We ran r²SCAN on monoclinic Sr2MgWO6 (C2/m, #12) and found that its magnitude of CQ(Mg) is 0.507 MHz, its max. NQR freq. (Mg) is 0.143 MHz, its electric field gradient Vzz at W is 1.74 ×10²¹ V/m² and its η of the EFG at W is 0.38.
When orthorhombic V6WCr (Cmmm, #65) is calculated with r²SCAN, the average volume per atom is 13.4 Å³/atom.
We ran r²SCAN on trigonal YAg2ScO4 (P-3m1, #164) and found that its magnitude of CQ(Sc) is 27.6 MHz and its max. NQR freq. (Sc) is 5.91 MHz.
When rhombohedral LaCo2Cu (R-3m, #166) is calculated with r2SCAN + SOC, the Co orbital moment for magnetization along the c axis is 0.069 μ_B, the Cu orbital moment for magnetization along the c axis is -0.001 μ_B, the μ_orb of Co (spins ∥ a) is 0.073 μ_B and the μ_orb of Cu (spins ∥ a) is 0.005 μ_B.
When hexagonal EuCuBi (P6_3/mmc, #194) is calculated with r2SCAN+U, the mean atomic spin moment of europium including its induced spin density is 6.99 μ_B.
When monoclinic Ni3OF5 (P2_1, #4) is calculated with r2SCAN+U, the mh* along a is 1.2 m0 and the b-axis hole effective mass is 2.3 m0.
When orthorhombic FrGdHgS3 (Cmcm, #63) is calculated with r2SCAN+rVV10, the mean atomic spin moment of gadolinium including its induced spin density is 7 μ_B.
We ran r2SCAN+rVV10 on NaCe5Te8 (I-4) and found that its electric field gradient Vzz at Na is 0.54 ×10²¹ V/m², its η of the EFG at Na is 0.00, its magnitude of CQ(Na) is 1.37 MHz and its max. NQR freq. (Na) is 0.684 MHz.
We ran HSE06 on LiHgSCl (R3m) and found that its calculated E_gap is 1.46 eV.
When orthorhombic Ca(ClO2)2 (Ccce, #68) is calculated with r2SCAN+rVV10, the E_form is -1.01 eV per atom. As measured, Ca(ClO2)2 (phase not stated) has a formation enthalpy of -162.1 kcal/mol (298 K).
We ran r2SCAN+U on triclinic Co2Mn3Fe(PO4)6 (P1, #1) and found that its energy above hull (E_hull) is 26 meV/atom and its D_calc is 3.58 g cm⁻³.
We ran r2SCAN+rVV10 on triclinic C5H16NO5P (P-1, #2) and found that its E_form is -0.65 eV per atom.
We ran r²SCAN on orthorhombic Ca3NbAs3O (Pnma, #62) and found that its average volume per atom is 24.5 Å³/atom.
When monoclinic Ho2Cr2C3 (C2/m, #12) is calculated with r²SCAN, the bulk modulus B is 160 GPa.
When monoclinic Tl2US3 (P2_1/m, #11) is calculated with r2SCAN+rVV10, the U–S nearest-neighbor distance is 2.61 angstrom and the Tl–S nearest-neighbor distance is 3.03 angstrom.
We ran r2SCAN+rVV10 on C26H46O4 (P-1) and found that its E_form is -0.22 eV per atom.
We ran r²SCAN on Ru5Si3 (P63/mcm) and found that its unscreened Drude ħω_p is 2.72 eV, its smallest eigenvalue of the unscreened plasma frequency tensor is 1.78 eV, its percentage of solar radiation absorbed by an opaque slab is 44 %, its light transmittance τv of a 10 nm layer is 22 %, its hyperbolic bandwidth is 0.00 eV and its mean ε2 over 800–2500 nm (interband only, no Drude term) is 39.
When Hf2MoGa (P4/mmm) is calculated with r²SCAN, the 5d-projected electron count per Hf site in the occupied bands is 3.0, the occupied Hf 5d band center relative to the Fermi level is -1.90 eV, the 4d-projected electron count per Mo site in the occupied bands is 5.4, the occupied Mo 4d band center relative to the Fermi level is -1.50 eV, the 4s-projected electron count per Ga site in the occupied bands is 1.0 and the occupied Ga 4s band center relative to the Fermi level is -6.97 eV.
We ran r²SCAN on tetragonal MnCoPt6 (P4/mmm, #123) and found that its absolute local spin moment on Mn including SOC is 4.11 μ_B and its absolute local spin moment on Co including SOC is 2.33 μ_B.
We ran r²SCAN on 119Sn Mössbauer spectroscopy of orthorhombic MgGa6Sn (Amm2, #38) and found that its Sn isomer shift relative to CaSnO3 or SnO2 is 2.54 mm/s, its quadrupole splitting ΔEQ of Sn is 0.59 mm/s, its electric field gradient Vzz at Sn is -7.02 ×10²¹ V/m² and its η of the EFG at Sn is 0.33.
We ran r2SCAN+U+rVV10 on triclinic RbTiI3 (P1, #1) and found that its 4p-projected electron count per Rb site in the occupied bands is 6.0, its occupied Rb 4p band centre relative to the VBM is -11.49 eV, its 3d-projected electron count per Ti site in the occupied bands is 2.7, its occupied Ti 3d band centre relative to the VBM is -1.16 eV, its 5p-projected electron count per I site in the occupied bands is 5.5 and its occupied I 5p band centre relative to the VBM is -2.76 eV.
When tetragonal K2MgF4 (I4/mmm, #139) is calculated with r²SCAN, the pressure coefficient of the band gap dE_g/dP is 120 meV/GPa, the calculated band-gap deformation potential dE_g/d ln V is -6.39 eV, the calculated slope of the minimum direct gap vs. ln(V/V0) is -6.43 eV and the bulk modulus (K) is 53.4 GPa.
When hexagonal V4InGaN2 (P-6m2, #187) is calculated with r²SCAN, the average volume per atom is 12.7 Å³/atom.
We ran r²SCAN on tetragonal Sc2MgAg2Au2In (P-4m2, #115) and found that its average volume of scandium atoms by Bader partitioning is 11.2 Å^3, its average volume of magnesium atoms by Bader partitioning is 5.9 Å^3, its average volume of silver atoms by Bader partitioning is 22.9 Å^3, its average volume of gold atoms by Bader partitioning is 28.2 Å^3 and its average volume of indium atoms by Bader partitioning is 19.6 Å^3.